amorphous In-Ga-Zn-O (In:Ga:Zn = 3:1:1), Zn atom (bonded to 4 O; 2.89 Å from the defect) at an O vacancy holding one H (charge +1; as H on metal; the missing O was bonded to 3 In and 1 Zn; nearest metals In at 2.1 Å, In at 2.2 Å, Zn at 2.6 Å, In at 2.7 Å and Zn at 2.9 Å) | DFT (r2SCAN) (remark: such values missed their lab check; a learned potential made the glass; the sign means little, as η is near 1) | zinc-67 quadrupolar coupling C_Q: 20.4 MHz | electric field gradient asymmetry parameter: 0.94